DFT results

According to r²SCAN+rVV10, the reaction [C2H3O2]* + MoF6 → F* + [C2H3O2]MoF5* at a full inhibitor layer of acetic acid (bound by AcOH → C2H3O2* + ½ H2; 7.4 per nm²) on pristine W(110) (1.48 nm² cell) has a reacting Mo-O distance at the transition state of 2.20 Å, a reacting Mo-F distance at the transition state of 2.03 Å, a reacting F-W distance at the transition state of 2.85 Å and a reacting O-W distance at the transition state of 4.55 Å. At the r2SCAN level, B solute at the (11-23)[1-100] STGB in hcp Ru (1.21 solute atoms per nm²) (remark: this method missed its lab check) shows a segregation energy from its most stable site in bulk Ru (negative if bound) (most stable site) of -2.09 eV. According to r2SCAN, C on O's site next to a vacancy of O in monoclinic HfO2 (P21/c) (in its lowest form at each charge) (remark: the supercell may bias an open shell's anisotropy; not checked against measurements) has a slope of the formation energy with tensile biaxial strain in the (001) plane (charge -1, Fermi level at the valence band top) of -69 meV/% and a slope of the formation energy with tensile strain under uniaxial stress along [100] (charge -1, Fermi level at the valence band top) of -78 meV/%. At the optB88-vdW//r²SCAN+rVV10 level, the reaction Si-H* + Ru(dmbd)(CO)3 → Si-Ru(CO)3(dmbd·H)* (Ru(dmbd)(CO)3 = tricarbonyl(2,3-dimethylbutadiene)ruthenium) on Si(100)-(2×1) with H-Si-Si-H surface dimers (one H per dimer atom) (1.18 nm² cell) (remark: r2SCAN+rVV10 missed its lab check on barriers; the saddle may be that of another motion) shows an activation barrier (from the adsorbed state) of 1.38 eV and a transition-state energy (relative to the separated reactants) of 0.65 eV. At the ωB97M-V/SMD//B3LYP-D4 level, Si-O bond breaking by HF(aq) in SiO2 modeled as a Si(OSiH3)(OH)2-OSiH3 cluster (3 further explicit waters, etchant at 1 mol/L, associative path) (remark: this method missed its lab check) shows a Gibbs energy barrier at 25 °C (largest rise from the reactants or any minimum reached first) of 55.1 kJ/mol, a log10 of the Eyring rate per bond in s⁻¹ (25 °C, 1 mol/L of etchant) of 3.1 and a log10 of the second-order Eyring rate constant per bond in L mol⁻¹ s⁻¹ (25 °C, dilute limit) of 3.1. According to HSE06 ΔSCF on r²SCAN+rVV10 geometries, a surface Zn atom (bonded to 3 O, and to C and Zn of the adsorbate; 1.5 Å below the adsorbate-free surface's top heavy atom) beside intact adsorbed ZnMe2 on pristine surface of amorphous InGaZnO4 (coverage 0.86 per nm²) (remark: its lab check passed, but had no case like this; one small patch, and a learned potential made the glass; at best metastable, as a reacted form is lower) has a core-level Zn 2p3/2 binding-energy shift (relative to the substrate's own line) of 0.31 eV. According to r²SCAN + T-matrix, the Ni interstitial in gallium monoarsenide (neutral) (remark: not checked against measurements) has a resonant phonon-scattering frequency of 3.5 THz. At the PBEsol ΔSCF on r²SCAN geometries level, a S substitutional on O adjacent to a S substitutional on O in alpha-quartz silicon(IV) oxide (P3221) (charge 0, atom: Si with 3 O at 1.61 to 1.62 Å and 1 S at 2.09 Å, 2.1 Å from the defect) (remark: such values missed their lab check; the frozen core may make Si's shifts 10 to 20% too large) shows a core-level Si 2p binding-energy shift (relative to the perfect crystal) of -0.34 eV. According to rev-vdW-DF2, Mo(100) with one top-layer Mo atom replaced by Ga (remark: this method missed its lab check on pure metals; reference state: run without spin, though it may be magnetic) has a segregation energy (from the like site 4.6 Å deep, negative if this site is favored) of -2.00 eV. At the PBE0-D4//rev-vdW-DF2 level, the sublimation 1/2 Zn2(C6H10NS2)4(s) → ZnC12H20N2S4(g) (C6H10NS2 has SMILES S=C([S-])N1CCCCC1) (molecular crystal, space group P-1, 1 formula unit per primitive cell) (remark: the same calculation in rev-vdW-DF2 missed its lab check on differences between like compounds) shows a static sublimation energy (no vibrations) of 159.2 kJ/mol and a sublimation enthalpy at 298 K (estimated as the static energy minus 2RT) of 154.2 kJ/mol. At the transition-state theory on HSE06-D3(BJ)//r²SCAN+rVV10 level, the reaction OH* + iPrOH → OiPr* + H2O (iPrOH = isopropanol) on non-crystalline Al2O3 with 7.2 surface OH groups per square nanometer (1.11 nm² cell, gas at 10 Pa) (remark: r2SCAN+rVV10 missed its lab check on sticking probabilities; one patch of a glass that a learned potential made; the slab has a lower form) shows a log10 of the net rate per site in s⁻¹, ignoring competing reactions (150 °C) of 1.1, a log10 of the net rate per site in s⁻¹, ignoring competing reactions (250 °C) of 0.9, a log10 of the net rate per site in s⁻¹, ignoring competing reactions (350 °C) of 0.7 and a log10 of the net rate per site in s⁻¹, ignoring competing reactions (450 °C) of 0.5. According to RPBE//rev-vdW-DF2, CH3CCHC* → CH2CCHC* + H* on Ni/Si-terminated NiSi(111) has an activation barrier from the adsorbed reactant of 1.58 eV. According to LAK on r²SCAN geometries, SiGe (F-43m) with N on 1.56% of the Si sites (3.7×10²⁰ cm⁻³) (ordered alloy, periodic array of neutral dopants, at the undoped r2SCAN lattice, no spin-orbit coupling) (remark: not checked against measurements) has a dopant scattering potential for electrons (rms matrix element times cell volume, between states 0.57 Å⁻¹ apart and 0.04 eV from the band edge) of 140 eV Å³. At the r2SCAN level, IrAl (CsCl prototype), Σ3 (112)[1-10] symmetric tilt grain boundary, P on Al site (substituting on the most compressed Al site, one solute atom per 0.88 nm²) (remark: not checked against measurements) shows a segregation energy from a substitutional site in bulk IrAl (negative if bound) of -0.80 eV. According to r²SCAN on HSE06 geometries, a Ni substitutional on Zn in zinc monoxide (charge +1, spin 3/2, about C3v symmetry, nucleus: O with 4 Zn at 1.96 to 2.00 Å, 3.22 Å from the atom with the most spin) has a quadrupole coupling eQVzz/h of ¹⁷O of 0.23 MHz and a net spin on the atom (in its Voronoi cell) of -0.002 electrons. At the r²SCAN+rVV10 level, Hf0.5Zr0.5O2 in the polar orthorhombic Pca2_1 structure with La replacing 3.12% and Y replacing 3.12% of the cations, charge-balanced by vacancies on 1.56% of the O sites (stress-free, one quasi-random Hf15Zr15LaYO63 cell) shows an effective coordination number of La of 6.4, a mean bond length of La of 2.401 Å, an effective coordination number of Hf of 6.7, a mean bond length of Hf of 2.130 Å, an effective coordination number of Zr of 6.6 and a mean bond length of Zr of 2.144 Å. At the r2SCAN level, interstitial Pt in 4H-SiC (P63mc) (net spin 0 μB at charge 0 and 1 μB at charge -1) (remark: such energies were too low in their lab check) shows a vertical photoionization energy (electron release from charge -1) of 0.96 eV and a vertical emission energy if radiative (hole capture at charge -1) of 1.65 eV. According to r²SCAN + Landauer transport, Ag segregated at the fcc Cu Σ5 (310)[001] symmetric tilt GB (substituting for Cu, 2.47 solute atoms per nm²) (remark: this method missed its lab check on pure metals' clean boundaries) has a specific resistance added to the clean boundary's of 0.016 fΩ m², a specific resistance of 0.169 fΩ m², a mean electron reflection probability of 16.2 % and a Landauer conductance per area of 0.9589 ×10¹⁵ S/m². At the r2SCAN level, an O atom (bonded to 1 In, 1 Ga and 2 Zn; 3.09 Å from the defect) at interstitial H (charge -1; as a hydroxyl; nearest metals In at 2.5 Å, In at 2.7 Å, Zn at 2.8 Å, Zn at 2.8 Å and In at 2.9 Å) in In-Ga-Zn oxide (amorphous, 2:1:1 metal atomic ratio) (remark: such values missed their lab check; a learned potential made the glass; the structure isn't a minimum in HSE06; metals trap two of the electrons, and in HSE06 such forms are almost never as stable as charge +1; includes a lasting rearrangement of the glass) shows a quadrupole coupling C_Q of ¹⁷O of 3.96 MHz and a field-gradient asymmetry η of 0.52. According to ωB97M-V/SMD//B3LYP-D4, the first transition state in the aqueous cleavage of the Si-H bond of Si(GeH3)(SiH3)2-H (a cluster model of SiGe) by water (3 further explicit waters, in pure water, associative path; at this point: Si-O forms and 2 H transfers) has a Si-H Wiberg bond order (bond to the leaving group) of 0.90, an intrinsic atomic orbital charge on the central Si of 0.46 e, an intrinsic atomic orbital charge on the leaving H of -0.14 e and a Si-O Wiberg bond order (forming bond) of 0.44. At the transition-state theory on optB88-vdW//r²SCAN+rVV10 level, tricarbonyl(trimethylenemethane)ruthenium adsorbed on a full inhibitor layer of acetylacetone (enol) (bound by Hacac + OH* → C5H7O2* + H2O; 2.8 per nm²) on model native oxide of Cu: Cu2O(100), bridging OH coverage 5.6 per nm² (1.43 nm² cell, gas at 10 Pa) (remark: not checked against measurements; with estimated vibrations) shows a log10 of the equilibrium fractional coverage by the intact molecule, ignoring reactions (250 °C) of -9.1. At the r²SCAN-D4/SMD//B3LYP-D4 level, the attack of aqueous HF2⁻ on the SiGe cluster model Ge(GeH3)(SiH3)(OH)-GeH3 with cleavage of the Ge–Ge bond (3 further explicit waters, etchant at 1 mol/L, direct path with no adduct) (remark: this method missed its lab check) shows a Gibbs energy of the reactant complex relative to the separated reactants (25 °C) of 16.8 kJ/mol, a Gibbs energy of the first intermediate relative to the separated reactants (with the bond broken and a new group on the center, 25 °C) of 111.8 kJ/mol, a Gibbs energy of the second transition state relative to the separated reactants (Ge-F forms and 3 H transfers, 25 °C) of 130.1 kJ/mol, a Gibbs energy of the second intermediate relative to the separated reactants (with the bond broken and a new group on the center, 25 °C) of 125.1 kJ/mol, a Gibbs energy of the third transition state relative to the separated reactants (2 H transfers, 25 °C) of 130.1 kJ/mol and a Gibbs energy of the product complex relative to the separated reactants (25 °C) of 20.5 kJ/mol. According to rev-vdW-DF2, the fragmentation of surface-bound SiClN(CH3)2 into surface-bound N(CH3)2 and SiCl on the Si-terminated (021) plane of C49-type TiSi2 (a shortest, b longest) (remark: not checked against measurements) has a reaction energy (each species adsorbed separately) of -0.41 eV. At the optB88-vdW//r²SCAN+rVV10 level, the reaction O-[C5H13O2Si]* + Hf(NMe2)4 → O-Hf(NMe2)3* + [C5H13O2Si]NMe2 (Hf(NMe2)4 = tetrakis(dimethylamido)hafnium) at a full inhibitor layer of trimethoxy(propyl)silane (bound by Si(nPr)(OMe)3 + H* → SiC5H13O2* + CH4O; 2.0 per nm²) on W native oxide, modeled as a-WO3 with 4.1 OH/nm² (1.46 nm² cell) (remark: not checked against measurements; from a constrained structure, not a true saddle; its electronic state is in doubt; one patch of a glass that a learned potential made) shows an activation barrier (from the adsorbed state) of 2.18 eV.